| formula | symmetry | case | theory | remark | result |
|---|---|---|---|---|---|
| SiHBr on Si-terminated Mo5Si3(110) | - | - | rev-vdW-DF2 | - | shortest bond from adsorbate Si to surface Mo 2.51 Å; Si-H bond length within the adsorbate 1.50 Å; Si-Br bond length within the adsorbate 2.29 Å |
| interstitial O in amorphous Ga-Zn-O with an Ga/Zn atomic ratio of 1/5 | - | site-averaged | HSE06 (relaxed in HSE06) + transition-state theory with r²SCAN prefactors | a learned potential made the glass; not checked against measurements; it may sooner change its charge at most sites; a lower hop is often missed | log10 of the lowest-barrier hop's rate per second (charge 0, the O-O bond passes to another pair of O, at 100 °C) -6.6; log10 of the lowest-barrier hop's rate per second (charge 0, the O-O bond passes to another pair of O, at 250 °C) -0.9; log10 of the lowest-barrier hop's rate per second (charge 0, the O-O bond passes to another pair of O, at 400 °C) 2.2 |
| 4H-silicon carbide | - | (Be_{Si}–Be_{Si}) defect complex, most stable geometry for each charge state | DD-r²SCAN | not checked against measurements | relaxation volume (charge 0) -0.2 Å³; slope of the formation energy with tensile biaxial strain in the (001) plane (charge 0) 88 meV/%; slope of the formation energy with tensile strain under uniaxial stress along [100] (charge 0, minimum over orientations) -2 meV/%; slope of the formation energy with tensile strain under uniaxial stress along [100] (charge 0, maximum over orientations) 63 meV/% |
| hydrolytic cleavage of the silicon–nitrogen bond of the SiCN model compound Si(CH3)2(NH2)-NHSiH3 facilitated by aqueous NH3 | - | plus 3 explicit H2O, etchant conc. 1 M, proceeding associatively | r²SCAN-D4/SMD//B3LYP-D4 | this method missed its lab check | Gibbs energy of the reactant complex relative to the separated reactants (25 °C) 16.4 kJ/mol; Gibbs energy of the first transition state relative to the separated reactants (Si-O forms and H transfer, 25 °C) 79.7 kJ/mol; Gibbs energy of the intermediate relative to the separated reactants (adduct, 25 °C) 12.2 kJ/mol; Gibbs energy of the second transition state relative to the separated reactants (Si-N breaks and 2 H transfers, 25 °C) 47.1 kJ/mol; Gibbs energy of the product complex relative to the separated reactants (25 °C) -16.9 kJ/mol |
| unpassivated TiN(100) surface | - | etch step O2(g) → 2 O (each on 1 Ti) (O2 breaking its O-O bond), simulation cell with a 1.16 nm² cross-section parallel to the surface | r²SCAN+rVV10 | - | O-O distance at the transition state (a bond that the reaction breaks) 1.60 Å; lower bound on the transition state's imaginary frequency 1113 cm-1 |
| zinc-blende InP | F-43m | Si on In's site next to interstitial H, charge 0, C3v symmetry, local vibrational mode: the 2nd highest of 7, a bend or wag of H across its bond to Si, 2-fold degenerate | RPBE at r²SCAN's lattice | - | harmonic wavenumber (64-site cell, one k-point) 882 cm-1 |
| formation of C* and H* from surface-bound CH on the (211) facet of Rh with preadsorbed C at an areal density of 5.6 nm⁻² | - | 1.07 nm² of surface per periodic cell | r²SCAN+rVV10//rev-vdW-DF2 | not checked against measurements; the layer rearranges into a lower form than its reference; the layer has a lower arrangement that the search missed; the slab's lower magnetic state isn't used | reaction energy (each species adsorbed separately) 0.28 eV |
| polar orthorhombic HfO2 (space group Pca2_1) with 12.5% of the cations replaced by Y and 6.25% by W | - | 0 GPa, one Hf26Y4W2O64 quasirandom supercell, spatially uniform +P to −P switching, cross-plane oxygen motion through Pbcm | r²SCAN+rVV10 | this method missed its lab check; real films switch at far lower fields | intrinsic coercive field from the path's steepest slope (forward) 21.2 MV/cm; intrinsic coercive field from the path's steepest slope (backward) 22.4 MV/cm |
| SiO2(101) (α-cristobalite, 4.9 single silanols/nm²) | - | band of the O-H stretch of hydrogen-bonded OH bonded to La and Si (the lower in wavenumber of 2 such; one mode per cell) at the reacting site before the step La-O-H* + Hf(NMe2)4 → La-O-Hf(NMe2)3* + HNMe2 (earlier: LaCp3 binds at O-H and loses Cp as CpH, then H2O replaces the grafted group's Cp with OH, releasing CpH (twice)), cell covering 1.6 square nanometres | rev-vdW-DF2 | such values missed their lab check in r2SCAN+rVV10; other bonds also changed, which the equation doesn't show | harmonic wavenumber 2873 cm-1 |
| a regular Si-O bond near the interface of HfO2 on Si(001) | - | 0.4 Å into the Si from interface 1, the upper (001) face of Si against HfO2, total charge 0, reaction: Si-O + H2 → Si-H + H-O | r2SCAN | one path at one site in one model; only H's modes are counted; not checked against measurements | zero-point correction to the forward barrier (with hydrogen) 0.027 eV; zero-point correction to the forward barrier (with deuterium) 0.019 eV; zero-point correction to the reverse barrier (with hydrogen) -0.098 eV; zero-point correction to the reverse barrier (with deuterium) -0.069 eV; zero-point correction to the reaction energy (with hydrogen) 0.124 eV; zero-point correction to the reaction energy (with deuterium) 0.088 eV |
| amorphous indium gallium zinc oxide with an atomic ratio of In:Ga:Zn = 1:2:1 | - | O atom (neighbours Ga at 1.80 Å (which has 4 O), Zn at 1.96 Å (4 O), In at 2.13 Å (5 O); 3.04 Å from the defect) at interstitial H (charge -1; as H on metal; nearest metals In at 1.7 Å, Ga at 2.5 Å, Ga at 3.1 Å, Ga at 3.1 Å and In at 3.2 Å) | LAK ΔSCF on r²SCAN geometries | not checked against measurements; a learned potential made the glass; usually not the lowest form at this charge; without the cell's charged background, about 0.2 eV higher per unit of positive charge | core-level O 1s binding-energy shift (relative to its element's mean in the defect-free film) -0.33 eV |
| S_O defect near the amorphous HfO2/1L WS2 interface | - | 6.0 Å deep in the a-HfO2 layer measured from interface 1, bonded to 3 Hf | r²SCAN+rVV10 | one site in one model; one charge is only metastable; the same calculation in HSE06 missed its lab check | transition level above valence band of monolayer WS2 (+1/0) -0.19 eV |
| gas-phase protolysis Ni(CH2CHCH2)Cp + CH3CH(CH3)OH → Ni(CH3CH(CH3)O)Cp + CH3CHCH2 | - | - | ωB97X-D3(BJ) | - | reaction entropy at 298 K and 1 bar 19.6 J/(mol K); zero-point contribution to the reaction enthalpy -3.5 kJ/mol |
| clean (010)-oriented NiSi surface (Pnma convention, b shorter than a and c) | - | surface Si atom (bonded to 4 Ni and Si, and to N of the adsorbate; 0.1 Å above the adsorbate-free surface's top heavy atom) beside intact adsorbed SiH2(NEt2)2, adsorbed at a surface density of 0.44 × 10¹⁴ per cm² | RPBE ΔSCF on r²SCAN+rVV10 geometries | its lab check passed, but had no case like this; the thin slab distorts; the surface is metastable, as it has a lower form | core-level Si 2p3/2 binding energy (from the Fermi level, calibrated to one measured line) 100.19 eV; core-level Si 2p3/2 binding-energy shift (relative to the substrate's own line) 0.51 eV |
| alpha-molybdenum ditelluride | - | Ni_{Mo} defect | r²SCAN+rVV10 with HSE06 band edges | not converged with the cell's size; less sure for a partly filled d or f shell; a charge may not be stable; this method missed its lab check | transition level above valence band (+2/+1) 0.12 eV; transition level below conduction band (+2/+1) 1.07 eV |
| Ga2O3 (amorphous) | - | O atom (bonded to 2 Ga; 3.78 Å from the defect) at an O vacancy (charge 0; the missing O was bonded to 3 Ga; nearest metals Ga at 1.4 Å, Ga at 1.7 Å, Ga at 2.5 Å, Ga at 3.3 Å and Ga at 3.4 Å) | r2SCAN | not checked against measurements; a learned potential made the glass; with the core hole its sign may differ | initial-state O 1s binding-energy shift (relative to its element's mean in the defect-free film) 0.31 eV; initial-state O 1s binding-energy shift (relative to the same atom without the defect) 0.05 eV |